Simulation summary

Task: estimate the DFT-HSE06 result for tetragonal BaPbMo2O8 (space group No. 82).
Answer: calculated bandgap 4.6 eV